DFT results

Formula  Case  Functional  Remark  Initial-state contribution to the In 1s binding energy shift from the average over In atoms in the defect-free film [eV]  ΔE_B(In 1s, initial state) with respect to the same site in the defect-free cell [eV]
amorphous In-Zn mixed oxide with a molar In-to-Zn ratio of 5:1  In atom (neighbours O at 2.11, 2.13, 2.14, 2.19 and 2.24 Å; H at 1.92 Å; nearest metal In at 3.07 Å; 1.92 Å from the defect) at interstitial H (charge -1; as H on metal; nearest metals In at 1.9 Å, In at 1.9 Å, In at 2.1 Å, In at 3.0 Å and In at 3.2 Å)  r2SCAN meta-GGA  not checked against measurements; a learned potential made the glass; usually not the lowest form at this charge; without the cell's charged background, about 0.2 eV higher per unit of positive charge; with the core hole its sign may differ  -0.12  0.02